Y8As3S4 (C2/m)
functional: r2SCAN
heat of formation: -1.9 eV atom⁻¹

BeIn2Se4 (I-42m)
functional: r2SCAN+rVV10
heat of formation: -0.8 eV atom⁻¹

TiNbIr2 (P4/mmm)
functional: r2SCAN
heat of formation: -0.7 eV atom⁻¹

Zr2Ni3Al5 (Cmc21)
functional: r2SCAN
heat of formation: -0.6 eV atom⁻¹

Tl₂₄Mg₃ZnCl₃₂ (thallium magnesium zinc chloride) (Pm-3m, cubic)
functional: HSEsol
heat of formation: -1.2 eV atom⁻¹

cuprite Cu₂O
functional: r2SCAN
heat of formation: -0.5 eV atom⁻¹
lab value: formation enthalpy -39.8 kcal/mol (298 K)

Th₃AsN₃ (R-3, rhombohedral)
functional: HSE06
heat of formation: -1.7 eV atom⁻¹

Na₂Zn₂S₃ (sodium zinc sulfide) (P2₁/c, monoclinic)
functional: r2SCAN+rVV10
heat of formation: -1.1 eV atom⁻¹

WCrB (Pnma)
functional: r2SCAN
heat of formation: -0.3 eV atom⁻¹

LaPr₃Co₈As₈ (lanthanum praseodymium cobalt arsenide) (P4/mmm, tetragonal)
functional: r2SCAN
heat of formation: -0.7 eV atom⁻¹

W (Im-3m, cubic), no spin
functional: r2SCAN
heat of formation: 0.0 eV atom⁻¹

K3Au4 (Cmcm)
functional: r2SCAN
heat of formation: -0.3 eV atom⁻¹

Ca₃Al₈OsO₁₆ (calcium aluminum osmium oxide) (P1, triclinic)
functional: r2SCAN
heat of formation: -3.0 eV atom⁻¹

ceria (CeO2) (Fm-3m)
functional: r2SCAN
heat of formation: -3.7 eV atom⁻¹
lab value: formation enthalpy -1088.7 kJ/mol (298 K)

CsHgBr₂Cl (P4/mmm, tetragonal)
functional: r2SCAN+rVV10
heat of formation: -1.3 eV atom⁻¹

Cu15Ga4Ge (P4/mmm)
functional: r2SCAN
heat of formation: -0.1 eV atom⁻¹

LiNb8O14 (Pbam)
functional: r2SCAN
heat of formation: -2.6 eV atom⁻¹

Mg₁₈Hg₁₇MnS₃₆ (magnesium mercury manganese sulfide) (C2, monoclinic)
functional: r2SCANh
heat of formation: -1.0 eV atom⁻¹

Ta2NbRh3 (Pmma)
functional: r2SCAN
heat of formation: -0.5 eV atom⁻¹

Sr₃AgMg₈(PO₄)₈ (P-1, triclinic)
functional: PBE0
heat of formation: -2.7 eV atom⁻¹

intermetallic Ta₂NbW₈ (C2/m, monoclinic)
functional: r2SCAN
heat of formation: -0.1 eV atom⁻¹

BaSn3S4 (Pm)
functional: r2SCAN
heat of formation: -1.0 eV atom⁻¹

SrNi₂Ge (strontium nickel germanide) (P6₃/mmc, hexagonal)
functional: r2SCAN
heat of formation: -0.4 eV atom⁻¹

La₄SnTe₃ (lanthanum tin telluride) (Pm-3m, cubic)
functional: r2SCAN+rVV10
heat of formation: -1.7 eV atom⁻¹